First-principles data

Within r2SCAN+rVV10, the reaction O-H* + Hf(NMe2)4 → O-Hf(NMe2)3* + HNMe2 (first ligand exchange) on monoclinic HfO₂(001) with a bridging hydroxyl coverage of 7.6 OH/nm² (periodic surface cell, 1.06 nm²) (remark: this method missed its lab check on barriers; a barrierless path may exist; a lower path may exist; crowded by its periodic images) is found to have an activation barrier (from the adsorbed state) of 0.10 eV, a transition-state energy (relative to the separated reactants) of -2.31 eV and a reverse barrier (from the adsorbed products) of 0.34 eV.
The etch step (*Si)2(*SiH)SiH + H2O(g) + H2O(g) → (*Si)(*SiH)SiH(OH) + *SiH + H2O(g) (H2O breaking the Si-Si back bond, with a second H2O as the proton's relay) on Si(100)-(2×1), with one H on each dimer atom (1.18 nm² cell) was studied in rev-vdW-DF2//r2SCAN+rVV10 (remark: r2SCAN+rVV10 missed its lab check on barriers), where its activation barrier (from the adsorbed state) equals 1.54 eV, its transition-state energy (relative to the separated reactants) equals 0.99 eV, its reverse barrier (from the adsorbed products) equals 1.34 eV and its overall barrier (largest rise from any state to a later one, desorption included) equals 1.54 eV.